Calculated properties

* CuBr$_2$ [C2/m, monoclinic]: r2SCAN+rVV10 shifted to the HSE06 gap refractive index at long wavelengths 2.41, electronic permittivity 5.79, refractive index at 589 nm 3.64, birefringence at long wavelengths 0.974, birefringence at 589 nm 2.696, onset of direct absorption at 1 per μm 2.10 eV
* Ba$_2$GaAsTe$_5$ [Pnma, orthorhombic]: r2SCAN+rVV10 formation energy -1.1 eV/atom
* La6CoIn2C [R-3]: r²SCAN colour CIELAB (L*) 78, colour CIELAB (a*) -2, colour CIELAB (b*) 1, colour CIELAB (C*) 2
* C$_7$H$_{13}$Cl$_2$Mo$_2$NO$_6$ [P-1, triclinic]: r2SCAN+rVV10 nearest neighbours (H–O) 0.98 Å, nearest neighbours (N–H) 1.03 Å, nearest neighbours (H–C) 1.08 Å, nearest neighbours (C–O) 1.42 Å, nearest neighbours (Mo–O) 1.68 Å, nearest neighbours (H–Cl) 2.08 Å
* C$_{30}$H$_{32}$N$_2$ [P-1, triclinic]: r2SCAN+rVV10 mean Bader basin volume (C) 10.5 Å³, mean Bader basin volume (H) 6.9 Å³, mean Bader basin volume (N) 11.3 Å³
* HgAsP [R3m]: r2SCAN+rVV10 shifted to the HSE06 gap refractive index at long wavelengths 3.74, electronic permittivity 14.0, refractive index at 589 nm 4.63, birefringence at long wavelengths 0.432, birefringence at 589 nm 0.094, onset of direct absorption at 1 per μm 1.47 eV
* Ni$_6$Zn$_5$Si [Immm, orthorhombic]: r²SCAN width of hyperbolic range 0.00 eV, mean interband ε2 from 800 to 2500 nm 29
* Ba$_4$Sb$_2$SiS$_{11}$ [Cmc2$_1$, orthorhombic]: r2SCAN+rVV10 electron effective mass 1.30 m_e
* Rb3La2AcTe6 [C2/m]: r2SCAN+rVV10 mean Bader charge (Rb) 0.78 e, mean Bader charge (La) 1.77 e, mean Bader charge (Ac) 1.92 e, mean Bader charge (Te) -1.30 e
* MoCo$_2$Ru [P4/mmm, tetragonal]: r²SCAN absorption of a small sphere in water (400 to 700 nm) 6.8 μm²/μm³, absorption of a small sphere in water (700 to 1350 nm) 2.4 μm²/μm³
* Ta$_4$CSe$_5$ [C2/m, monoclinic]: r²SCAN resistivity times mean free path along worst axis 143 ×10⁻¹⁶ Ω m²
* Li$_2$Tl$_2$Se$_3$S [C2, monoclinic]: r2SCAN+rVV10 mean Bader basin volume (Li) 3.7 Å³, mean Bader basin volume (Tl) 25.7 Å³, mean Bader basin volume (Se) 37.8 Å³, mean Bader basin volume (S) 34.5 Å³